Calculated properties

Calculations on IrCuAl2(110) surface in Cmme (d_slab = 8.6 Å) with DFT (r2SCAN) yield a mean nearest-neighbour distance of 2.505 Å, a film thickness (nucleus to nucleus) of 6.746 Å and a minimum distance between any two atoms of 2.454 Å.
Calculations on the (001) facet of K2NiF4-type potassium tetrafluorocobaltate(II) (d_slab = 19.6 Å) with DFT (r2SCAN) yield a mean nearest-neighbour distance of 2.199 Å, a film thickness (nucleus to nucleus) of 17.02 Å and a minimum distance between any two atoms of 1.997 Å.
Calculations on MgHg2Te3(010) surface in Cc (d_slab = 13.7 Å) with hybrid DFT (HSE06) yield a mean nearest-neighbour distance of 2.776 Å, a film thickness (nucleus to nucleus) of 12.04 Å and a minimum distance between any two atoms of 2.739 Å.
Calculations on Nb3MoAl2C2(11-20) surface in P3m1 (d_slab = 7.7 Å) with DFT (r2SCAN) yield a mean nearest-neighbour distance of 2.254 Å, a film thickness (nucleus to nucleus) of 6.288 Å and a minimum distance between any two atoms of 2.002 Å.
Calculations on Ca2NiCu(11-20) surface in R3m (d_slab = 8.1 Å) with DFT (r2SCAN) yield a mean nearest-neighbour distance of 2.581 Å, a film thickness (nucleus to nucleus) of 6.123 Å and a minimum distance between any two atoms of 2.283 Å.
Calculations on a sheet of TiSe2 in P-3c1 (2 layers) with rev-vdW-DF2 yield a mean nearest-neighbour distance of 2.511 Å, a thickness between the outermost atoms of 9.185 Å and a mean spacing of neighbouring layers of 6.066 Å.
With hybrid DFT (HSE06), we obtain for the (010) surface of GaAlS2Se in Cm (11.2 Å film) a mean nearest-neighbour distance of 2.251 Å, a film thickness (nucleus to nucleus) of 10.70 Å and a minimum distance between any two atoms of 2.155 Å.
Calculations on a (10-10) film of Y2RhGa3 (about 14 Å thick (on the ordered crystal's own axes), with In for the outermost Ga) with DFT (PBEsol) yield a mean nearest-neighbour distance of 2.753 Å, a thickness between the outermost atoms of 13.29 Å and a distance from a substituent to the closest unsubstituted atom of the slab of 2.909 Å.
Calculations on a freestanding sheet of chromium disulfide in R3m (N = 2 layers) with r2SCAN+D3(BJ) yield a mean nearest-neighbour distance of 2.276 Å, a thickness between the outermost atoms of 8.986 Å and a mean spacing of neighbouring layers of 6.075 Å.
With DFT (r2SCAN), we obtain for the (010) surface of MgNiSi in Pnma (9.9 Å film) a mean nearest-neighbour distance of 2.396 Å, a film thickness (nucleus to nucleus) of 8.147 Å and a minimum distance between any two atoms of 2.203 Å.
With DFT (r2SCAN), we obtain for the (0001) surface of Ta2Mo5 in R-3m (6.4 Å film) a mean nearest-neighbour distance of 2.641 Å, a film thickness (nucleus to nucleus) of 5.074 Å and a minimum distance between any two atoms of 2.537 Å.
Calculations on IrNiSn4(101) surface in P4/mmm (d_slab = 3.6 Å) with DFT (r2SCAN) yield a mean nearest-neighbour distance of 2.671 Å, a film thickness (nucleus to nucleus) of 1.633 Å and a minimum distance between any two atoms of 2.649 Å.